First-principles data

Q: What does SCAN+rVV10 give for As1 Ga2 N1 [Pm]?
A: The average DOS within approximately ±0.4 eV of the Fermi level is 0.085 states/eV per atom.

Q: What does HISS give for Nb1 S8 Ta2 W1 [Pmm2]?
A: The average DOS within approximately ±0.4 eV of the Fermi level is 0.360 states/eV per atom.